crystal & symmetry & case & theory & result \\
\hline
Ti2BN & Cmcm & +3% uniaxial strain along [010] & PET-OMat-S (machine-learned potential) & volume 10.3 A^3/atom \\
Ba3PtPd8 & R-3m & on the lattice of Ca3PtPd8 & PET-OMAD-S (machine-learned potential) & elastic tensor component C$_{44}$ 52.51 GPa; ν (Hill average) 0.356; v$_L$ (polycrystal) 4.543 km/s; v$_t$ (polycrystal) 2.148 km/s; Debye temperature Θ$_D$ from the average sound velocity 275.3 K \\